{"compound": "wakefieldite (YVO4)", "method": "HSEsol", "highest phonon at Γ with LO-TO splitting [cm⁻¹]": 1007}
{"compound": "α-CsCl", "space_group": "Pm-3m", "experiment": "zone-centre LO phonon 164 cm⁻¹", "method": "HSE06+D3", "highest phonon at Γ with LO-TO splitting [cm⁻¹]": 164, "LO phonon at Γ [cm⁻¹]": 164}
{"compound": "diamond cubic Si", "space_group": "Fd-3m", "experiment": "zone-centre LO phonon 63 meV (300 K)", "method": "AM05", "remark": "the same as without the splitting, since it has no polar mode", "highest phonon at Γ with LO-TO splitting [cm⁻¹]": 509}
{"compound": "EuPd2Si2", "space_group": "I4/mmm", "method": "r2SCAN+D3", "remark": "the same as without the splitting, since it is a metal in r²SCAN+D3", "highest phonon at Γ with LO-TO splitting [cm⁻¹]": 374}